Computed values

cubic IrMoNbZr (#216), neutral Zr-on-Ir antisite defect, 32-atom supercell, elemental reference states
functional: PBEsol
formation energy: 2.11 eV

tetragonal SnGeSi4 (#119), neutral Si vacancy defect (next to 2 Ge and 2 Si), 30-atom supercell, elemental reference states
functional: HSE06
remark: doubtful: it includes the strain energy of another functional's geometry
formation energy: 3.76 eV

monoclinic TiHfSe3Te (#11), neutral Cu interstitial, 24-atom supercell, elemental reference states
functional: LDA
remark: doubtful: it includes the strain energy of another functional's geometry
formation energy: 0.37 eV

ScSb5Se3Te6 (P1), neutral Te-on-Sb antisite (site 2 of 5), 30-atom cell, from the pure elements
functional: LDA
remark: doubtful: it includes the strain energy of another functional's geometry
formation energy: 0.92 eV

Mg3Cd3Zn2O8 (Amm2), neutral Zn-on-Mg antisite (site 2 of 3), 32-atom cell, from the pure elements
functional: MACE-MPA-0 (machine-learned potential)
formation energy: 2.74 eV

hexagonal Sn3In3Y10 (#189), neutral In vacancy defect, 32-atom supercell, elemental reference states
functional: r2SCAN+rVV10
formation energy: 2.72 eV

NaSr4B3N6 (Im-3m), neutral Na interstitial, 28-atom cell, from the pure elements
functional: PBEsol
formation energy: 3.56 eV

Hf3Rh2NiInAl2 (Cm), neutral Al vacancy, 27-atom cell, from the pure elements
functional: PBEsol
formation energy: 3.07 eV

monoclinic PtLa4SeS2 (#10), neutral La vacancy defect (next to 1 Pt, 3 S and 2 Se), 32-atom supercell, elemental reference states
functional: GAM
remark: doubtful: it includes the strain energy of another functional's geometry
formation energy: 1.58 eV

tetragonal CuBaN (#131), neutral N vacancy defect, 24-atom supercell, elemental reference states
functional: r2SCAN+D3(BJ)-ATM+SOC
formation energy: 1.98 eV

Mg14MnBi (P-6m2), neutral Mn-on-Mg antisite (next to 12 Mg), 32-atom cell, from the pure elements
functional: r²SCAN
formation energy: 0.19 eV

Y4CNS2 (P-3m1), neutral S-on-N antisite, 32-atom cell, from the pure elements
functional: PET-OMAD-S (machine-learned potential)
formation energy: -0.10 eV

cubic Pb3Ca (#221), neutral Ca-on-Pb antisite defect, Ca-rich limit, 32-atom supercell
functional: rev-vdW-DF2
formation energy: -0.78 eV

orthorhombic VPbO3Cl (#62), neutral O vacancy defect (2-fold site), 48-atom supercell, elemental reference states
functional: r2SCAN+rVV10
remark: doubtful: it includes the strain energy of another functional's geometry
formation energy: 2.97 eV

cubic SnNiLuLi (#216), neutral Li vacancy defect, 32-atom supercell, elemental reference states
functional: HSE06
remark: doubtful: it includes the strain energy of another functional's geometry
formation energy: 0.14 eV

trigonal Al5ScN6 (#157), neutral O interstitial, 36-atom supercell, elemental reference states
functional: LDA
remark: doubtful: it includes the strain energy of another functional's geometry
formation energy: 0.23 eV

monoclinic RuTa3Se8 (#8), neutral Ta vacancy defect (site 1 of 2), 24-atom supercell, elemental reference states
functional: PET-OMAD-S (machine-learned potential)
remark: doubtful: it includes the strain energy of another functional's geometry
formation energy: 4.73 eV

tetragonal ZrHfCN (#119), neutral Hf vacancy defect (next to 4 C and 2 N), 32-atom supercell, elemental reference states
functional: LDA
remark: doubtful: it includes the strain energy of another functional's geometry
formation energy: 7.15 eV

In4Ga2P3Sb3 (C2), neutral Ga vacancy, 24-atom cell, from the pure elements
functional: r²SCAN
formation energy: 2.68 eV

tetragonal Cu4CsS3 (#123), neutral Cs vacancy defect, 32-atom supercell, elemental reference states
functional: PBEsol
formation energy: 2.33 eV

hexagonal AuTi4C2Sb (#187), neutral Au vacancy defect, 32-atom supercell, elemental reference states
functional: HSE06
remark: doubtful: it includes the strain energy of another functional's geometry
formation energy: 1.78 eV

Ga9NAs8 (P31m), neutral As interstitial, 36-atom cell, from the pure elements
functional: r2SCAN+D3(BJ)
remark: doubtful: it includes the strain energy of another functional's geometry
formation energy: 1.99 eV

rhombohedral Ag3Rb2FrSb2 (#166), neutral Rb-on-Ag antisite defect, 32-atom supercell, elemental reference states
functional: r²SCAN
formation energy: 0.87 eV

trigonal SrBaLi2Sb2 (#164), neutral Sr-on-Ba antisite defect, 24-atom supercell, elemental reference states
functional: r2SCAN+D3(BJ)
remark: doubtful: it includes the strain energy of another functional's geometry
formation energy: 0.19 eV